Calculated properties

We ran r2SCAN on orthorhombic NpCm$_2$N$_4$ [Pbam, No. 55] and found that its m*$_{DOS}$ (electrons) is 1.1 m_e, its conduction-band effective DOS at room temperature is 2.9e+19 per cm³, its CB1–CB2 separation within the CBM spin channel is 0.00 eV, its separation between the spin-up and spin-down conduction band minima is 0.84 eV, its m$_h$ is 0.63 m_e and its m$_h$* (DOS) is 0.88 m_e.